DFT results

SnPI [Cm] by DFT-LDA => theoretical electronic band gap 0.37 eV
GeSSe [C2], ordered variant in C2 by DFT (PBEsol) => electron band mass 0.59 m0
SnPbSi6 [R3m], lattice parameters set to SnGeSi6 values by DFT (PBE) => Hill shear modulus 38.12 GPa, modulus of elasticity (Hill average) 98.59 GPa, elastic stiffness coefficient c11 141.2 GPa, elastic stiffness coefficient c12 59.69 GPa, elastic stiffness coefficient c13 46.11 GPa, elastic stiffness coefficient c33 130.4 GPa
Ga2Sb2Se3Te3 [C2/m] by MACE-MPA-0 (machine-learned potential) => formation energy per atom -0.23 eV/atom
ScInN2 [P3m1] by PET-MAD-S 1.6 (machine-learned potential) => mean atomic volume 15.0 Å³/atom
A-type Lu2O3 [P-3m1], +0.8% uniaxial strain along [0001] by DFT (PBE) => a-axis length 3.558 Å, c-axis lattice parameter 5.809 Å, calculated density 10.38 g/cc, avg. NN distance r_NN 2.216 Å, d_min(Lu–first shell) 2.141 Å, first-shell Lu bond distance (max.) 2.518 Å [expt.: unstrained Lu2O3 (Ia-3): density 9.41 g/cm³]
Au2CuSn3 [P-3m1], -0.75% uniaxial deformation along [0001] by PET-OMat-S (machine-learned potential) => mean atomic volume 22.3 Å³/atom
CoNiAl2 [P4/mmm], (110)-plane biaxial strain: -3.6% by DFT (PBE) => magnetization M 0.00 μB per atom